Computed values

MgCrGaS4 in Imma was studied in GGA-PBEsol, where its largest local spin magnetic moment μ_spin equals 2.724 μB. Within r²SCAN, Co8C3N in C2/m is found to have a mean separation ⟨d⟩ between nitrogen and its 6 closest neighbors of 1.874 angstrom and a mean separation ⟨d⟩ between carbon and its 6 closest neighbors of 1.885 angstrom. Within HSEsol, a (1 1 0)-oriented surface of Ta2MoPd in P4/mmm (11.4 Å thick film) is found to have a theoretical band gap of 0.0 eV. Within HSE, a neutral Y vacancy (next to 10 Al, 2 Au, 3 Pd and 2 Y) in Y2PdAuAl4 in Amm2 (relative to the pure elements, supercell of 32 atoms) (remark: doubtful: it includes the strain energy of another functional's geometry) is found to have a formation energy E_f of 3.5 eV.